With r2SCAN, we obtain for V3SiN in Cmcm a formation energy of -0.9 eV/atom. Calculations on alpha-tin monoxide with r²SCAN+rVV10 yield a shear modulus of 30 GPa and a Young's modulus of 74 GPa. With r2SCAN, we obtain for Y5BSe4 in I4/m, tetragonal a resistivity at 300 K of 30 μΩ cm. With AMSET without the carriers' screening of phonons (r²SCAN's bands fitted to HSE06's, with spin-orbit coupling), we obtain for arsenic triselenide in Pnma, orthorhombic a mobility of holes at 600 K by AMSET of 3 cm²/(V s), a peak power factor with holes at 600 K by AMSET of 4.5 μW/(cm K²), a Seebeck coefficient with 10¹⁹ holes per cm³ at 600 K by AMSET of 457 μV/K, a peak figure of merit with holes at 600 K for an assumed lattice of 0.23, a mobility of holes at 600 K by AMSET along the second-best axis of 4 cm²/(V s) and a rate at which polar phonons scatter holes in the pure crystal at 600 K of 374.2 per ps. Calculations on a (100)-oriented Sc3TlC surface in Pm-3m, cubic with r2SCAN yield a surface energy of 1.6 J/m2. Calculations on Sr7In3O2 in Cmmm, orthorhombic with PBEsol yield a magnetic moment of 0.0 μB/atom. With r2SCAN, we obtain for Zr5Si2Sb2 in Cmce, orthorhombic a root-mean-square Fermi velocity of 2.66 10⁵ m/s, a plasma frequency along a of 2.11 eV, a plasma frequency along b of 2.08 eV and a plasma frequency along c of 1.75 eV. With PBEsol, we obtain for CaHgCd2Se4 in I-42m, tetragonal (temperature: 300) a lattice thermal conductivity in its best direction at 300 K by the Boltzmann equation in PBEsol of 0.83 W/(m K), a mean lattice thermal conductivity with one isotope of each element at 300 K by the Boltzmann equation in PBEsol of 0.81 W/(m K), a share of the heat-carrying phonons' scattering that is by four-phonon collisions at 300 K by the Boltzmann equation in PBEsol of 32.4 %, a free path beyond which half of the heat is carried at 300 K by the Boltzmann equation in PBEsol of 13.8 nm, a lattice thermal conductivity along a at 300 K by the Boltzmann equation in PBEsol of 0.83 W/(m K) and a lattice thermal conductivity along b at 300 K by the Boltzmann equation in PBEsol of 0.83 W/(m K).